According to harmonic transition-state theory on r2SCAN+rVV10//rev-vdW-DF2, HCO* dissociation to CO* + H* on the Al3Sc(111) surface exposing both Al and Sc (remark: the same calculation in rev-vdW-DF2 missed its lab check on barriers) has a log10(k1/s⁻¹), forward step, T = 200 °C of 4.8, a log10(k1/s⁻¹), forward step, T = 300 °C of 6.6, a log10(k1/s⁻¹), forward step, T = 400 °C of 7.8 and a log10 of the backward rate constant in site⁻¹ s⁻¹ at 300 °C and unit coverages of 6.6.

According to harmonic transition-state theory on rev-vdW-DF2, the reaction NCCN* → CCN* + N* on Ru(0001) (remark: this method missed its lab check on barriers) has a log10(k1/s⁻¹), forward step, T = 200 °C of 8.1, a log10(k1/s⁻¹), forward step, T = 300 °C of 8.9, a log10(k1/s⁻¹), forward step, T = 400 °C of 9.5 and a log10 of the backward rate constant in site⁻¹ s⁻¹ at 300 °C and unit coverages of -3.2.

According to harmonic transition-state theory on optB88-vdW//rev-vdW-DF2, the reaction MoO(OH)Br2* + H* → MoOBr2* + H2O* on Si-terminated Mo3Si(110) (remark: the same calculation in rev-vdW-DF2 missed its lab check on barriers) has a log10 of the forward rate constant in s⁻¹ at 200 °C, per site at unit coverages of -2.1, a log10 of the forward rate constant in s⁻¹ at 300 °C, per site at unit coverages of 0.7, a log10 of the forward rate constant in s⁻¹ at 400 °C, per site at unit coverages of 2.7 and a log10 of the backward rate constant in site⁻¹ s⁻¹ at 300 °C and unit coverages of 2.3.

According to harmonic transition-state theory on rev-vdW-DF2, the reaction Cu(dmap)2* → Cu(CH3N(CH3)CH2CH(CH2)O)(dmap)* + H* on Al-terminated θ-CuAl2(001) precovered with 15.9 Al per nm² (1.83 nm² cell, dmap: 1-dimethylamino-2-propoxide) (remark: this method missed its lab check on clean surfaces' barriers; an adsorbed state may be short-lived; the surface itself rearranges; only an estimate, as no saddle converged; may be too fast, as any rise to the separated fragments isn't counted) has a log10(k1/s⁻¹), forward step, T = 200 °C of -9.6, a log10(k1/s⁻¹), forward step, T = 300 °C of -6.0 and a log10(k1/s⁻¹), forward step, T = 400 °C of -3.5.